Experimentally, undoped AlF3 (R-3c) has a band gap of 11.0 eV (approximate value). According to PBE+D3, a Ga dopant on an Al site (Ga(Al)) in rhombohedral aluminium trifluoride (1 in 8) has a computed maximum gap around the Fermi energy of 7.246 eV and a computed gap between the highest occupied and lowest unoccupied levels of 7.246 eV.

At the DFT-PBEsol level, tetragonal AgCu2AuSn2 (I4mm) shows a computed VBM–CBM gap of 0.00 eV.